First-principles data

interstitial C at the asymmetric 52.2° grain boundary (3 -4 0)/(2 -11 10) (Σ75) in fcc Ir, site ranked 145 of 160 from the most stable by a learned potential, 0.9 solute atoms per nm² | LAK + Landauer transport (remark: the same calculation in r2SCAN missed its lab check on pure metals' clean boundaries; it moved off that site as it relaxed) | specific resistance added to the clean boundary's 0.032 fΩ m² | specific resistance 0.648 fΩ m² | mean electron reflection probability (incident from the (3 -4 0) grain) 56.7 % | mean electron reflection probability (incident from the (2 -11 10) grain) 55.9 % | Landauer conductance per area 0.8693 ×10¹⁵ S/m²
Rh interstitial in a-GeS2, ground-state site in each structural model, averaged over models | r²SCAN (remark: not checked against measurements; a learned potential made the glass; the guest binds to a flaw of the glass in some cells) | transition level above valence band (+1/0) 0.63 eV | transition level above valence band (0/-1) 0.74 eV
amorphous In-Ga-Zn oxide (In:Ga:Zn = 1:4:1), O atom (bonded to 1 In and 2 Ga; 3.42 Å from the defect) at an O vacancy (charge 0; the missing O was bonded to 1 In, 2 Ga and 1 Zn; nearest metals Ga at 1.5 Å, Zn at 1.7 Å, Ga at 2.3 Å, In at 2.3 Å and Ga at 3.5 Å) | r²SCAN (remark: such values missed their lab check; a learned potential made the glass) | quadrupole coupling C_Q of ¹⁷O 5.16 MHz | field-gradient asymmetry η 0.64
breaking of the Si-Ge bond in a cluster model of SiGe, Si(GeH3)(OH)F-GeH3, on reaction with F⁻ in the aqueous phase, 3 added explicit waters, c(etchant) = 1 mol/L, along the associative path | ωB97M-V/SMD//B3LYP-D4 (remark: this method missed its lab check) | Gibbs energy of the reactant complex relative to the separated reactants (25 °C) 18.2 kJ/mol | Gibbs energy of the first intermediate relative to the separated reactants (adduct, 25 °C) 1.0 kJ/mol | Gibbs energy of the second transition state relative to the separated reactants (Si-Ge breaks, 25 °C) 25.3 kJ/mol | Gibbs energy of the second intermediate relative to the separated reactants (with the bond broken and a new group on the center, 25 °C) 10.1 kJ/mol | Gibbs energy of the third transition state relative to the separated reactants (H transfer, 25 °C) 14.9 kJ/mol | Gibbs energy of the product complex relative to the separated reactants (25 °C) -95.7 kJ/mol
β-SiC, (Al_Si–C_Si) defect complex, 3C polytype, charge -1, Cs symmetry, local vibrational mode: the highest of 4, mostly of atoms other than the defect's C, in a phonon gap | r²SCAN (remark: its lab check passed, but had no case like this) | harmonic wavenumber 714 cm-1
initially bare Nb(110), after adsorbing 13.0 N per nm², reaction 1/2 N2(g) → N(surface), 0.92 nm² cell | r2SCAN+rVV10 (remark: this method missed its lab check; a rebuilt layer, which a real surface needn't reach) | mean reaction energy (from zero up to this coverage) -2.88 eV | mean reaction energy (from 9.8 per nm² up to this coverage) -2.80 eV
Al2O3 on (0001) Al0.25Ga0.75N, Ga atom (bonded to 1 O at 1.93 Å and 3 N at 1.94 to 1.95 Å; bonded to the added O; 1.6 Å into the Al0.25Ga0.75N from the interface at the N face (000-1) of Al0.25Ga0.75N) at an N dangling bond (backed by three Ga) with O in place of the N (charge 0; 1.2 Å into the Al0.25Ga0.75N from the interface at the N face (000-1) of Al0.25Ga0.75N) in a stack | r2SCAN ΔSCF on HSE06 geometries (remark: atoms' shifts narrowly missed their lab check; one small model of the interface; the glass has partly ordered) | core-level Ga 2p binding-energy shift (relative to the same atom without the defect) 0.18 eV
interstitial H in amorphous In-Nb oxide (In:Nb = 5:1), charge +1, as a hydroxyl whose O is bonded to In at 2.16 Å, In at 2.25 Å, In at 2.30 Å, with the next O 1.77 Å from H | r²SCAN (remark: a learned potential made the glass; this method's wavenumbers just missed their lab check) | harmonic O-H stretch wavenumber 3276 cm-1 | O-H bond length 0.989 Å | Bader charge of H 0.62 e
C–C bond cleavage in C2* to give 2 C* on Rh(100) | RPBE//rev-vdW-DF2 (remark: not checked against measurements) | reaction energy (each species adsorbed separately) -1.75 eV
additional Cl atom in a-W4N, avg. over cells, w/o tunneling | PBEsol + harmonic transition-state theory on rescaled r2SCAN geometries and vibrations (remark: not checked against measurements; a most stable site has a host atom moved to another place, and a lower one may have been missed; an unconverged hop may be higher; mostly host atoms move at a saddle, so the prefactor is poor; for H in metallic glasses such barriers are mostly above the measured ones; a learned potential made the glass; may be off by several orders of magnitude) | log10 of the diffusivity in m²/s (25 °C) -59.8 | log10 of the diffusivity in m²/s (100 °C) -49.2 | log10 of the diffusivity in m²/s (400 °C) -30.3
TaN [P-62m], Y on Ta's site, the lowest of the inequivalent sites, rich limits set by the pure elements or spontaneous vacancies, ignoring other compounds | r²SCAN (remark: not checked against measurements; may not be converged with the cell's size) | solution energy (Ta-rich, Y from bulk Y) -0.57 eV | solution energy (N-rich, Y from bulk Y) -3.27 eV
bare Pt(111), surface Pt atom (bonded to 9 Pt, and to N of the adsorbate; 0.4 Å above the adsorbate-free surface's top heavy atom; one of 3 alike) beside intact adsorbed HfCp(NMe2)3, coverage 0.94 per nm² | PBEsol ΔSCF on r2SCAN+rVV10 geometries (remark: its lab check passed, but had no case like this) | core-level Pt 4f7/2 binding energy (from the Fermi level, calibrated to one measured line) 71.41 eV | core-level Pt 4f7/2 binding-energy shift (relative to the substrate's own line) 0.35 eV
bare Ta(110) substrate, ordered monolayer of the carboxylic acid C13H10O2 (R-COOH → RCOO* + ½ H2, R = biphenyl-4-yl), coverage 3.72 molecules nm⁻², 2 per surface cell | rev-vdW-DF2 (remark: a carboxylate has bent over, and binds through its carbon too) | mean number of bonds to the surface 7.5 per molecule | mean bond length from the molecule's O to the surface's Ta 2.18 Å | mean bond length from the molecule's C to the surface's Ta 2.54 Å
Al(CH3)3 on Mo(321) with 3.0 preadsorbed (CH3)3CN per nm², periodic surface cell of 1.67 square nanometres | r2SCAN+rVV10//rev-vdW-DF2 (remark: the same calculation in rev-vdW-DF2 missed its lab check on clean surfaces; it may split as it lands; the layer has a lower arrangement that the search missed; the search may have missed a lower arrangement of the layer) | adsorption energy (negative if bound) -1.49 eV
clean m-ZrO2(001), surface O atom (bonded to H and 2 Zr; donating an H bond to O; 0.1 Å above the adsorbate-free surface's top heavy atom) beside reacted EtOH (split into C2H5O (on Zr) and H (on O)), adsorbed at an areal density of 0.93/nm² | r2SCAN ΔSCF on r2SCAN+rVV10 geometries (remark: its lab check passed, but had no case like this; the surface is metastable, as it has a lower form; other products may be lower) | core-level O 1s binding energy (from the vacuum level of the adsorbate-free surface, calibrated to one measured line) 537.08 eV | core-level O 1s binding-energy shift (relative to the substrate's own line) 1.40 eV | initial-state part of the O 1s shift (relative to the substrate's own line) 0.36 eV | final-state (screening) part of the O 1s shift (relative to the substrate's own line) 1.04 eV
2H-AlN, (Y_Al–N_i) defect complex, ground-state structure at each charge state q | HSE06 (remark: not checked against measurements) | transition level above valence band (0/-1) 2.59 eV | pressure coefficient of the transition level's height above the valence band (0/-1) 3 meV/GPa | pressure coefficient of the transition level's depth below the conduction band (0/-1) 40 meV/GPa
a shorted capacitor of wurtzite Al0.67Sc0.33N (0001) between Ir(111) electrodes, 8 cation planes thick, ordered alloy with zigzag chains of the rarer cation, fcc Ir strained to fit the film, abrupt single-domain model, polarized from bottom to top, with one N vacancy in the outermost layer at the bottom interface, one per 55 Å², neutral cell, planes counted from the interface that the polarization points away from | r2SCAN+rVV10 (remark: not checked against measurements) | mean cation Bader charge in cation plane 1 2.17 e | mean cation Bader charge in cation plane 2 2.23 e | mean cation Bader charge in cation plane 3 2.23 e | mean cation Bader charge in cation plane 4 2.23 e | mean cation Bader charge in cation plane 5 2.23 e | mean cation Bader charge in cation plane 6 2.23 e
zinc-blende SiGe, vanadium-for-Si substitution, an ordered alloy, charge -1, spin 1, about Td symmetry, nucleus: Si with 4 Ge at 2.39 to 2.40 Å, 7.87 Å from the atom with the most spin, mean of 12 alike | r2SCAN on HSE06 geometries (remark: the isotropic part lacks core polarization) | isotropic ²⁹Si hyperfine coupling a 0.98 MHz | axial ²⁹Si hyperfine coupling b (A∥ = a + 2b) 0.19 MHz
In-Ga-Zn oxide (amorphous, 1:1:4 metal atomic ratio), Zn atom (bonded to 5 O; 2.59 Å from the defect) at interstitial H (charge -1; as a hydroxyl; nearest metals Zn at 2.3 Å, Zn at 2.5 Å, Zn at 2.5 Å, Zn at 2.6 Å and Zn at 2.9 Å) | HSE06 on r2SCAN geometries (remark: such values missed their lab check; a learned potential made the glass; metals trap two of the electrons, and in HSE06 such forms are almost never as stable as charge +1; includes a lasting rearrangement of the glass) | quadrupole coupling C_Q of ⁶⁷Zn 14.9 MHz
polar Pca2₁ phase of HfO2 with 6.25 cat.% Ti, film orientation (001), biaxial strain +2%, one Hf30Ti2O64 SQS, switching path: uniform, polar ↔ spacer layer swap | HSE06 on r2SCAN+rVV10 geometries | calculated band gap (at the transition state) 4.78 eV
ReCoB [Pnma] | HSE06 (remark: not checked against measurements; the lattice has imaginary phonons at 295 K in one or more functionals; this method has a lower state, which isn't used) | ballistic conductance per area (across the (001) plane) 0.474 ×10¹⁵ S/m² | ballistic conductance per area (across the (100) plane) 0.354 ×10¹⁵ S/m² | ballistic conductance per area (across the (010) plane) 0.655 ×10¹⁵ S/m² | ballistic conductance per area (across the (110) plane) 0.592 ×10¹⁵ S/m² | ballistic conductance per area (across the (101) plane) 0.413 ×10¹⁵ S/m² | ballistic conductance per area (across the (011) plane) 0.617 ×10¹⁵ S/m²
reaction Ru(CH2CHCHCH2)(PhEt)* → Ru(CH2CHCHCH)(PhEt)* + H* on Ru(0001) precovered with 7.5 NH per nm², 1.59 nm² cell, PhEt: ethylbenzene | r2SCAN+rVV10//rev-vdW-DF2 (remark: the same calculation in rev-vdW-DF2 missed its lab check on clean surfaces' barriers; an adsorbate's ring lies on the surface, and has nearly left its metal; the layer has a lower arrangement that the search missed; the barrier may be far too high, as the path may not begin at the reactant's lowest pose) | activation barrier from the adsorbed reactant 1.19 eV
MoOCl4* → MoOCl3* + Cl* on Si-terminated tetragonal MoSi2(112) with 6.5 Cl/nm² preadsorbed, periodic surface cell of 1.24 square nanometres | RPBE//rev-vdW-DF2 (remark: the saddle has no imaginary mode on a rigid slab; the surface itself rearranges; the layer rearranges into a higher form than its reference, and a lower one may exist; may include a further rebuilding of the surface; it binds differently on the clean surface) | energy of the transition state less that on the clean surface, both relative to the gas 4.04 eV
orthorhombic RhSi [No. 62], cobalt impurity atoms dissolved, chemical-potential range limited by precipitation of the pure elements or by vacancies forming spontaneously, without other compounds as competing phases | PBEsol on r2SCAN geometries (remark: not checked against measurements) | equilibrium activation energy of diffusion as an interstitial, from its most stable site (Rh-rich) 2.74 eV | equilibrium activation energy of diffusion as an interstitial, from its most stable site (Si-rich) 4.51 eV